## Ti2AlC (space group P63/mmc), He migration by the interstitial mechanism, at the highest saddle for diffusion within the (001) plane, He next to 1 Ti and 2 Al
DFT-r2SCAN results
closest He-Ti contact: 1.83 Å
closest He-Al contact: 2.21 Å
d(He–nearest ideal Ti site): 1.82 Å
He hop length: 1.98 Å